DFT results

According to HSE06 with spin-orbit coupling, CdGaBiSe (space group P3m1) has a HSE06 band gap including spin–orbit coupling of 0.00 eV.
At the HSE06 with spin-orbit coupling level, BaPbSn (space group P21/m) shows a HSE06 band gap including spin–orbit coupling of 0.00 eV and an E_inv (HSE06, negative for inverted bands) of -2.13 eV.
At the HSE06 with spin-orbit coupling level, MgHg7Te8 (space group F-43m, no. 216) shows a HSE06 band gap including spin–orbit coupling of 0.00 eV and an E_inv (HSE06, negative for inverted bands) of -0.05 eV.
At the HSE06 with spin-orbit coupling level, Zn4Ge5As6Te (space group F-43m) shows a HSE06 band gap including spin–orbit coupling of 0.00 eV and an E_inv (HSE06, negative for inverted bands) of -0.25 eV.
According to HSE06 with spin-orbit coupling, CaAgBi (space group Pnma) has a HSE06 band gap including spin–orbit coupling of 0.11 eV and an E_inv (HSE06, negative for inverted bands) of -0.48 eV.
According to HSE06 with spin-orbit coupling, BaSrPb2Sn2 (space group P2/m) has a HSE06 band gap including spin–orbit coupling of 0.00 eV and an E_inv (HSE06, negative for inverted bands) of -1.72 eV.
According to HSE06 with spin-orbit coupling, TlSnO3 (space group R-3, no. 148) has a HSE06 band gap including spin–orbit coupling of 0.00 eV.
According to HSE06 with spin-orbit coupling, Sn3Sb2Te6 (space group R-3m, no. 166) has a HSE06 band gap including spin–orbit coupling of 0.12 eV and an E_inv (HSE06, negative for inverted bands) of 0.12 eV.
At the HSE06 with spin-orbit coupling level, Sb4Te3 (space group R-3m) shows a HSE06 band gap including spin–orbit coupling of 0.00 eV and an E_inv (HSE06, negative for inverted bands) of -0.19 eV.
At the HSE06 with spin-orbit coupling level, ScPtAs (space group Pnma) shows a HSE06 band gap including spin–orbit coupling of 0.00 eV and an E_inv (HSE06, negative for inverted bands) of -1.20 eV.